| compound | case | functional | remark | electronic adsorption energy ΔE_ads, exothermic negative [eV] |
|---|---|---|---|---|
| Cl2/α-cristobalite SiO2(101), surface groups: 2.4 OSiMe3 nm⁻² + 2.4 OH nm⁻² | molecularly adsorbed at 0.61 per nm² | ωB97M-V//r2SCAN+rVV10 | not checked against measurements; distant slab atoms move, so it may depend on the cell's size; one of several forms of this termination; at best metastable, as a reacted form is lower in r2SCAN+rVV10 | -0.37 |